Simulation summary

When a freestanding sheet of Tl2Ti2AsPSe10 in Cm (2 layers) is calculated with HSE06, the theoretical band gap is 1.6 eV. We ran LDA on MnS(001) in Fm-3m (12.4 Å film) (remark: not the ground state) and found that its theoretical band gap is 0.0 eV.